[r2SCAN] Ag6Au7 (R-3m, no. 166): formation energy = 0.00 eV/atom